Calculated properties

We ran r2SCAN+SOC on Ti4ZrN4 in I4/m and found that its computed Eg is 0.00 eV.

We ran DD-r2SCANH on orthorhombic AlGa3P2As2 in Pmm2 (pressurized to 1.5 GPa) and found that its computed Eg is 2.03 eV.